Q: What does a learned potential, in random cells that it relaxed and DFT didn't give for InOsSc2 (No. 123) (pair: In Os)?
A: The ordering energy from a machine-learned potential is 63 meV/atom.

Task: estimate the a learned potential, in random cells that it relaxed and DFT didn't result for TcTi2W4 (No. 139) (pair: Ti W).
Answer: ordering energy from a machine-learned potential 54 meV/atom